[Boltzmann equation in r²SCAN] ScGeAsO6 (P312), temperature: 300: average κ_L (r2SCAN, 300 K) = 17.0 W m⁻¹ K⁻¹, smallest principal value of the lattice thermal conductivity tensor at 300 K from the Boltzmann transport equation with r²SCAN = 12.74 W m⁻¹ K⁻¹, max-to-min anisotropy ratio of the phonon thermal conductivity at 300 K from r²SCAN BTE calculations = 1.50, r2SCAN BTE mode-averaged phonon linewidth normalized by frequency at 300 K = 0.96 %, wave-like tunneling fraction of the lattice thermal conductivity at 300 K from the Boltzmann transport equation with r2SCAN = 1.69 %
[Boltzmann equation in r²SCAN] KCaVO₄ (P-1), temperature: 300: average κ_L (r2SCAN, 300 K) = 1.05 W m⁻¹ K⁻¹, smallest principal value of the lattice thermal conductivity tensor at 300 K from the Boltzmann transport equation with r²SCAN = 0.79 W m⁻¹ K⁻¹, max-to-min anisotropy ratio of the phonon thermal conductivity at 300 K from r²SCAN BTE calculations = 1.82, r2SCAN BTE mode-averaged phonon linewidth normalized by frequency at 300 K = 5.45 %, wave-like tunneling fraction of the lattice thermal conductivity at 300 K from the Boltzmann transport equation with r2SCAN = 40.61 %
[Boltzmann equation in r²SCAN] MgZnS₂ (P-4m2), temperature: 300: average κ_L (r2SCAN, 300 K) = 17.6 W m⁻¹ K⁻¹, smallest principal value of the lattice thermal conductivity tensor at 300 K from the Boltzmann transport equation with r²SCAN = 15.01 W m⁻¹ K⁻¹, max-to-min anisotropy ratio of the phonon thermal conductivity at 300 K from r²SCAN BTE calculations = 1.25, r2SCAN BTE mode-averaged phonon linewidth normalized by frequency at 300 K = 0.96 %, wave-like tunneling fraction of the lattice thermal conductivity at 300 K from the Boltzmann transport equation with r2SCAN = 0.52 %
[Boltzmann equation in r²SCAN] Na2LiP7 (P-1), temperature: 300: average κ_L (r2SCAN, 300 K) = 0.68 W m⁻¹ K⁻¹, smallest principal value of the lattice thermal conductivity tensor at 300 K from the Boltzmann transport equation with r²SCAN = 0.49 W m⁻¹ K⁻¹, max-to-min anisotropy ratio of the phonon thermal conductivity at 300 K from r²SCAN BTE calculations = 1.73, r2SCAN BTE mode-averaged phonon linewidth normalized by frequency at 300 K = 6.00 %, wave-like tunneling fraction of the lattice thermal conductivity at 300 K from the Boltzmann transport equation with r2SCAN = 24.00 %
[Boltzmann equation in r²SCAN] Ni₃GeO₈ (R-3m), temperature: 300: average κ_L (r2SCAN, 300 K) = 56.0 W m⁻¹ K⁻¹, smallest principal value of the lattice thermal conductivity tensor at 300 K from the Boltzmann transport equation with r²SCAN = 53.30 W m⁻¹ K⁻¹, max-to-min anisotropy ratio of the phonon thermal conductivity at 300 K from r²SCAN BTE calculations = 1.15, r2SCAN BTE mode-averaged phonon linewidth normalized by frequency at 300 K = 0.40 %, wave-like tunneling fraction of the lattice thermal conductivity at 300 K from the Boltzmann transport equation with r2SCAN = 0.00 %
[Boltzmann equation in r²SCAN] LiZnP (lithium zinc phosphide) (F-43m), temperature: 300: average κ_L (r2SCAN, 300 K) = 9.1 W m⁻¹ K⁻¹, smallest principal value of the lattice thermal conductivity tensor at 300 K from the Boltzmann transport equation with r²SCAN = 9.09 W m⁻¹ K⁻¹, max-to-min anisotropy ratio of the phonon thermal conductivity at 300 K from r²SCAN BTE calculations = 1.00, r2SCAN BTE mode-averaged phonon linewidth normalized by frequency at 300 K = 2.90 %, wave-like tunneling fraction of the lattice thermal conductivity at 300 K from the Boltzmann transport equation with r2SCAN = 1.00 %
[Boltzmann equation in r²SCAN] ZnSiF₆ (zinc hexafluorosilicate) (R-3), temperature: 300: average κ_L (r2SCAN, 300 K) = 5.1 W m⁻¹ K⁻¹, smallest principal value of the lattice thermal conductivity tensor at 300 K from the Boltzmann transport equation with r²SCAN = 4.55 W m⁻¹ K⁻¹, max-to-min anisotropy ratio of the phonon thermal conductivity at 300 K from r²SCAN BTE calculations = 1.35, r2SCAN BTE mode-averaged phonon linewidth normalized by frequency at 300 K = 2.67 %, wave-like tunneling fraction of the lattice thermal conductivity at 300 K from the Boltzmann transport equation with r2SCAN = 5.24 %
[Boltzmann equation in r²SCAN] huntite CaMg₃(CO₃)₄, temperature: 300: average κ_L (r2SCAN, 300 K) = 3.1 W m⁻¹ K⁻¹, smallest principal value of the lattice thermal conductivity tensor at 300 K from the Boltzmann transport equation with r²SCAN = 3.10 W m⁻¹ K⁻¹, max-to-min anisotropy ratio of the phonon thermal conductivity at 300 K from r²SCAN BTE calculations = 1.00, r2SCAN BTE mode-averaged phonon linewidth normalized by frequency at 300 K = 2.60 %, wave-like tunneling fraction of the lattice thermal conductivity at 300 K from the Boltzmann transport equation with r2SCAN = 21.00 %
[Boltzmann equation in r²SCAN] Be₄TeSe₃ (P-43m), temperature: 300: average κ_L (r2SCAN, 300 K) = 46.9 W m⁻¹ K⁻¹, smallest principal value of the lattice thermal conductivity tensor at 300 K from the Boltzmann transport equation with r²SCAN = 46.94 W m⁻¹ K⁻¹, max-to-min anisotropy ratio of the phonon thermal conductivity at 300 K from r²SCAN BTE calculations = 1.00, r2SCAN BTE mode-averaged phonon linewidth normalized by frequency at 300 K = 0.28 %, wave-like tunneling fraction of the lattice thermal conductivity at 300 K from the Boltzmann transport equation with r2SCAN = 0.45 %
[Boltzmann equation in r²SCAN] Be2BPN4 (Pc), temperature: 300: average κ_L (r2SCAN, 300 K) = 199.8 W m⁻¹ K⁻¹, smallest principal value of the lattice thermal conductivity tensor at 300 K from the Boltzmann transport equation with r²SCAN = 190.05 W m⁻¹ K⁻¹, max-to-min anisotropy ratio of the phonon thermal conductivity at 300 K from r²SCAN BTE calculations = 1.11, r2SCAN BTE mode-averaged phonon linewidth normalized by frequency at 300 K = 0.11 %, wave-like tunneling fraction of the lattice thermal conductivity at 300 K from the Boltzmann transport equation with r2SCAN = 0.08 %
[Boltzmann equation in r²SCAN] BaHf(BO₃)₂ (R-3), temperature: 300: average κ_L (r2SCAN, 300 K) = 2.25 W m⁻¹ K⁻¹, smallest principal value of the lattice thermal conductivity tensor at 300 K from the Boltzmann transport equation with r²SCAN = 1.31 W m⁻¹ K⁻¹, max-to-min anisotropy ratio of the phonon thermal conductivity at 300 K from r²SCAN BTE calculations = 2.08, r2SCAN BTE mode-averaged phonon linewidth normalized by frequency at 300 K = 4.54 %, wave-like tunneling fraction of the lattice thermal conductivity at 300 K from the Boltzmann transport equation with r2SCAN = 14.22 %
[Boltzmann equation in r²SCAN] B2AsP (I-42d), temperature: 300: average κ_L (r2SCAN, 300 K) = 257.9 W m⁻¹ K⁻¹, smallest principal value of the lattice thermal conductivity tensor at 300 K from the Boltzmann transport equation with r²SCAN = 257.85 W m⁻¹ K⁻¹, max-to-min anisotropy ratio of the phonon thermal conductivity at 300 K from r²SCAN BTE calculations = 1.00, r2SCAN BTE mode-averaged phonon linewidth normalized by frequency at 300 K = 0.12 %, wave-like tunneling fraction of the lattice thermal conductivity at 300 K from the Boltzmann transport equation with r2SCAN = 0.09 %
[Boltzmann equation in r²SCAN] Cs2PbGe (P-42c), temperature: 300: average κ_L (r2SCAN, 300 K) = 0.19 W m⁻¹ K⁻¹, smallest principal value of the lattice thermal conductivity tensor at 300 K from the Boltzmann transport equation with r²SCAN = 0.19 W m⁻¹ K⁻¹, max-to-min anisotropy ratio of the phonon thermal conductivity at 300 K from r²SCAN BTE calculations = 1.12, r2SCAN BTE mode-averaged phonon linewidth normalized by frequency at 300 K = 6.10 %, wave-like tunneling fraction of the lattice thermal conductivity at 300 K from the Boltzmann transport equation with r2SCAN = 49.00 %
[Boltzmann equation in r²SCAN] MgAl₂SiAs₄ (I-4), temperature: 300: average κ_L (r2SCAN, 300 K) = 35.5 W m⁻¹ K⁻¹, smallest principal value of the lattice thermal conductivity tensor at 300 K from the Boltzmann transport equation with r²SCAN = 32.31 W m⁻¹ K⁻¹, max-to-min anisotropy ratio of the phonon thermal conductivity at 300 K from r²SCAN BTE calculations = 1.15, r2SCAN BTE mode-averaged phonon linewidth normalized by frequency at 300 K = 0.39 %, wave-like tunneling fraction of the lattice thermal conductivity at 300 K from the Boltzmann transport equation with r2SCAN = 0.20 %
[Boltzmann equation in r²SCAN] ScTi₄Ni₄CuSn₅ (R3m), temperature: 300: average κ_L (r2SCAN, 300 K) = 11.2 W m⁻¹ K⁻¹, smallest principal value of the lattice thermal conductivity tensor at 300 K from the Boltzmann transport equation with r²SCAN = 9.93 W m⁻¹ K⁻¹, max-to-min anisotropy ratio of the phonon thermal conductivity at 300 K from r²SCAN BTE calculations = 1.20, r2SCAN BTE mode-averaged phonon linewidth normalized by frequency at 300 K = 0.59 %, wave-like tunneling fraction of the lattice thermal conductivity at 300 K from the Boltzmann transport equation with r2SCAN = 1.97 %
[Boltzmann equation in r²SCAN] wurtzite aluminum antimonide (P6₃mc), temperature: 300: average κ_L (r2SCAN, 300 K) = 50.5 W m⁻¹ K⁻¹, smallest principal value of the lattice thermal conductivity tensor at 300 K from the Boltzmann transport equation with r²SCAN = 48.91 W m⁻¹ K⁻¹, max-to-min anisotropy ratio of the phonon thermal conductivity at 300 K from r²SCAN BTE calculations = 1.05, r2SCAN BTE mode-averaged phonon linewidth normalized by frequency at 300 K = 0.18 %, wave-like tunneling fraction of the lattice thermal conductivity at 300 K from the Boltzmann transport equation with r2SCAN = 0.03 %; vs observed: AlSb (zincblende, F-43m): thermal conductivity 0.56 W/(cm K) (300 K)
[Boltzmann equation in r²SCAN] MgBe2P2 (P-3m1), temperature: 300: average κ_L (r2SCAN, 300 K) = 13.6 W m⁻¹ K⁻¹, smallest principal value of the lattice thermal conductivity tensor at 300 K from the Boltzmann transport equation with r²SCAN = 11.04 W m⁻¹ K⁻¹, max-to-min anisotropy ratio of the phonon thermal conductivity at 300 K from r²SCAN BTE calculations = 1.35, r2SCAN BTE mode-averaged phonon linewidth normalized by frequency at 300 K = 1.07 %, wave-like tunneling fraction of the lattice thermal conductivity at 300 K from the Boltzmann transport equation with r2SCAN = 1.32 %
[Boltzmann equation in r²SCAN] SiTe₂ (silicon ditelluride) (Fdd2), temperature: 300: average κ_L (r2SCAN, 300 K) = 0.30 W m⁻¹ K⁻¹, smallest principal value of the lattice thermal conductivity tensor at 300 K from the Boltzmann transport equation with r²SCAN = 0.22 W m⁻¹ K⁻¹, max-to-min anisotropy ratio of the phonon thermal conductivity at 300 K from r²SCAN BTE calculations = 1.71, r2SCAN BTE mode-averaged phonon linewidth normalized by frequency at 300 K = 5.86 %, wave-like tunneling fraction of the lattice thermal conductivity at 300 K from the Boltzmann transport equation with r2SCAN = 37.10 %
[Boltzmann equation in r²SCAN] Mg₂AlSbN₄ (I-4), temperature: 300: average κ_L (r2SCAN, 300 K) = 54.1 W m⁻¹ K⁻¹, smallest principal value of the lattice thermal conductivity tensor at 300 K from the Boltzmann transport equation with r²SCAN = 53.02 W m⁻¹ K⁻¹, max-to-min anisotropy ratio of the phonon thermal conductivity at 300 K from r²SCAN BTE calculations = 1.06, r2SCAN BTE mode-averaged phonon linewidth normalized by frequency at 300 K = 0.34 %, wave-like tunneling fraction of the lattice thermal conductivity at 300 K from the Boltzmann transport equation with r2SCAN = 0.17 %
[Boltzmann equation in r²SCAN] MgZnF₄ (Cmmm), temperature: 300: average κ_L (r2SCAN, 300 K) = 10.7 W m⁻¹ K⁻¹, smallest principal value of the lattice thermal conductivity tensor at 300 K from the Boltzmann transport equation with r²SCAN = 8.85 W m⁻¹ K⁻¹, max-to-min anisotropy ratio of the phonon thermal conductivity at 300 K from r²SCAN BTE calculations = 1.62, r2SCAN BTE mode-averaged phonon linewidth normalized by frequency at 300 K = 2.20 %, wave-like tunneling fraction of the lattice thermal conductivity at 300 K from the Boltzmann transport equation with r2SCAN = 4.00 %
[Boltzmann equation in r²SCAN] half-Heusler YNiBi, temperature: 300: average κ_L (r2SCAN, 300 K) = 7.4 W m⁻¹ K⁻¹, smallest principal value of the lattice thermal conductivity tensor at 300 K from the Boltzmann transport equation with r²SCAN = 7.40 W m⁻¹ K⁻¹, max-to-min anisotropy ratio of the phonon thermal conductivity at 300 K from r²SCAN BTE calculations = 1.00, r2SCAN BTE mode-averaged phonon linewidth normalized by frequency at 300 K = 0.77 %, wave-like tunneling fraction of the lattice thermal conductivity at 300 K from the Boltzmann transport equation with r2SCAN = 0.91 %
[Boltzmann equation in r²SCAN] NaSrScBr₆ (P-31c), temperature: 300: average κ_L (r2SCAN, 300 K) = 0.66 W m⁻¹ K⁻¹, smallest principal value of the lattice thermal conductivity tensor at 300 K from the Boltzmann transport equation with r²SCAN = 0.65 W m⁻¹ K⁻¹, max-to-min anisotropy ratio of the phonon thermal conductivity at 300 K from r²SCAN BTE calculations = 1.04, r2SCAN BTE mode-averaged phonon linewidth normalized by frequency at 300 K = 5.91 %, wave-like tunneling fraction of the lattice thermal conductivity at 300 K from the Boltzmann transport equation with r2SCAN = 36.89 %
[Boltzmann equation in r²SCAN] Ga3Al5O12 (R3), temperature: 300: average κ_L (r2SCAN, 300 K) = 13.7 W m⁻¹ K⁻¹, smallest principal value of the lattice thermal conductivity tensor at 300 K from the Boltzmann transport equation with r²SCAN = 12.68 W m⁻¹ K⁻¹, max-to-min anisotropy ratio of the phonon thermal conductivity at 300 K from r²SCAN BTE calculations = 1.23, r2SCAN BTE mode-averaged phonon linewidth normalized by frequency at 300 K = 1.16 %, wave-like tunneling fraction of the lattice thermal conductivity at 300 K from the Boltzmann transport equation with r2SCAN = 5.39 %
[Boltzmann equation in r²SCAN] SiB₄CP₄ (R3m), temperature: 300: average κ_L (r2SCAN, 300 K) = 329.3 W m⁻¹ K⁻¹, smallest principal value of the lattice thermal conductivity tensor at 300 K from the Boltzmann transport equation with r²SCAN = 240.48 W m⁻¹ K⁻¹, max-to-min anisotropy ratio of the phonon thermal conductivity at 300 K from r²SCAN BTE calculations = 1.55, r2SCAN BTE mode-averaged phonon linewidth normalized by frequency at 300 K = 0.15 %, wave-like tunneling fraction of the lattice thermal conductivity at 300 K from the Boltzmann transport equation with r2SCAN = 0.09 %
[Boltzmann equation in r²SCAN] Zn₂SnAs₂Se (I-4m2), temperature: 300: average κ_L (r2SCAN, 300 K) = 13.4 W m⁻¹ K⁻¹, smallest principal value of the lattice thermal conductivity tensor at 300 K from the Boltzmann transport equation with r²SCAN = 9.93 W m⁻¹ K⁻¹, max-to-min anisotropy ratio of the phonon thermal conductivity at 300 K from r²SCAN BTE calculations = 1.53, r2SCAN BTE mode-averaged phonon linewidth normalized by frequency at 300 K = 1.04 %, wave-like tunneling fraction of the lattice thermal conductivity at 300 K from the Boltzmann transport equation with r2SCAN = 0.70 %
[Boltzmann equation in r²SCAN] Zn₃BeS₄ (P-43m), temperature: 300: average κ_L (r2SCAN, 300 K) = 18.0 W m⁻¹ K⁻¹, smallest principal value of the lattice thermal conductivity tensor at 300 K from the Boltzmann transport equation with r²SCAN = 18.03 W m⁻¹ K⁻¹, max-to-min anisotropy ratio of the phonon thermal conductivity at 300 K from r²SCAN BTE calculations = 1.00, r2SCAN BTE mode-averaged phonon linewidth normalized by frequency at 300 K = 0.83 %, wave-like tunneling fraction of the lattice thermal conductivity at 300 K from the Boltzmann transport equation with r2SCAN = 1.03 %
[Boltzmann equation in r²SCAN] Be8GeSi2As2Se7 (P-4m2), temperature: 300: average κ_L (r2SCAN, 300 K) = 62.8 W m⁻¹ K⁻¹, smallest principal value of the lattice thermal conductivity tensor at 300 K from the Boltzmann transport equation with r²SCAN = 39.70 W m⁻¹ K⁻¹, max-to-min anisotropy ratio of the phonon thermal conductivity at 300 K from r²SCAN BTE calculations = 1.87, r2SCAN BTE mode-averaged phonon linewidth normalized by frequency at 300 K = 0.24 %, wave-like tunneling fraction of the lattice thermal conductivity at 300 K from the Boltzmann transport equation with r2SCAN = 0.50 %
[Boltzmann equation in r²SCAN] Cs4GaAlBi4 (P21/m), temperature: 300: average κ_L (r2SCAN, 300 K) = 0.32 W m⁻¹ K⁻¹, smallest principal value of the lattice thermal conductivity tensor at 300 K from the Boltzmann transport equation with r²SCAN = 0.24 W m⁻¹ K⁻¹, max-to-min anisotropy ratio of the phonon thermal conductivity at 300 K from r²SCAN BTE calculations = 1.68, r2SCAN BTE mode-averaged phonon linewidth normalized by frequency at 300 K = 3.57 %, wave-like tunneling fraction of the lattice thermal conductivity at 300 K from the Boltzmann transport equation with r2SCAN = 16.23 %
[Boltzmann equation in r²SCAN] ZrPtGe (F-43m), temperature: 300: average κ_L (r2SCAN, 300 K) = 14.3 W m⁻¹ K⁻¹, smallest principal value of the lattice thermal conductivity tensor at 300 K from the Boltzmann transport equation with r²SCAN = 14.34 W m⁻¹ K⁻¹, max-to-min anisotropy ratio of the phonon thermal conductivity at 300 K from r²SCAN BTE calculations = 1.00, r2SCAN BTE mode-averaged phonon linewidth normalized by frequency at 300 K = 0.45 %, wave-like tunneling fraction of the lattice thermal conductivity at 300 K from the Boltzmann transport equation with r2SCAN = 0.64 %
[Boltzmann equation in r²SCAN] CuAu-ordered GaAlAs₂ (P-4m2), temperature: 300: average κ_L (r2SCAN, 300 K) = 43.0 W m⁻¹ K⁻¹, smallest principal value of the lattice thermal conductivity tensor at 300 K from the Boltzmann transport equation with r²SCAN = 38.72 W m⁻¹ K⁻¹, max-to-min anisotropy ratio of the phonon thermal conductivity at 300 K from r²SCAN BTE calculations = 1.17, r2SCAN BTE mode-averaged phonon linewidth normalized by frequency at 300 K = 0.33 %, wave-like tunneling fraction of the lattice thermal conductivity at 300 K from the Boltzmann transport equation with r2SCAN = 0.07 %; vs observed: Al0.5Ga0.5As (alloy, F-43m): thermal conductivity 11 W/(m K) (alloy)
[Boltzmann equation in r²SCAN] Pd₆ThO₈ (Fm-3m), temperature: 300: average κ_L (r2SCAN, 300 K) = 32.9 W m⁻¹ K⁻¹, smallest principal value of the lattice thermal conductivity tensor at 300 K from the Boltzmann transport equation with r²SCAN = 32.92 W m⁻¹ K⁻¹, max-to-min anisotropy ratio of the phonon thermal conductivity at 300 K from r²SCAN BTE calculations = 1.00, r2SCAN BTE mode-averaged phonon linewidth normalized by frequency at 300 K = 0.23 %, wave-like tunneling fraction of the lattice thermal conductivity at 300 K from the Boltzmann transport equation with r2SCAN = 0.68 %
[Boltzmann equation in r²SCAN] Eu2SiO4 (P21/c), temperature: 300 (remark: without scattering by spins): average κ_L (r2SCAN, 300 K) = 1.66 W m⁻¹ K⁻¹, smallest principal value of the lattice thermal conductivity tensor at 300 K from the Boltzmann transport equation with r²SCAN = 1.43 W m⁻¹ K⁻¹, max-to-min anisotropy ratio of the phonon thermal conductivity at 300 K from r²SCAN BTE calculations = 1.42